DFT results

| compound | space group | theory | magnetic moment per atom [μB per atom] |
|---|---|---|---|
| Cu2Th9P2O16 | R-3m | DFT (r2SCAN) | 0.00 |
| CsHBr2 | I4/mcm | r²SCAN+rVV10 | 0.00 |
| MoSe | P6_3/m | r²SCAN+rVV10 | 0.00 |
| KAg3O4 | Pm-3n | DFT (r2SCAN) | 0.00 |